{"compound": "hydroxylated m-ZrO2(001) [7.5 bridging OH nm⁻², 1.9 OH nm⁻² → F]", "system": "reaction OH(surface) + HF(g) → F(surface) + H2O(g), surface unit cell of 1.07 nm²", "method": "rev-vdW-DF2//r²SCAN+rVV10", "remark": "not checked against measurements", "mean differential reaction energy over the range from zero to this coverage [eV]": -0.46, "avg. reaction energy, initial coverage 0.9 nm⁻², final coverage as stated [eV]": -0.45}
{"compound": "amorphous In-Zn oxide (In:Zn = 1:2)", "system": "Zn atom (neighbours O at 1.98, 1.99 and 2.01 Å; H at 1.76 Å; nearest metal Zn at 2.96 Å; 1.76 Å from the defect) at an O vacancy holding two H (charge +2; as one H on metal and a hydroxyl; the missing O was bonded to 1 In and 3 Zn; nearest metals Zn at 1.9 Å, Zn at 2.0 Å, In at 2.2 Å, Zn at 2.2 Å and Zn at 2.8 Å)", "method": "LAK on r²SCAN geometries", "remark": "such values missed their lab check; a learned potential made the glass", "QCC C_Q for Zn-67 [MHz]": -17.2, "quadrupolar asymmetry parameter ηQ": 0.69}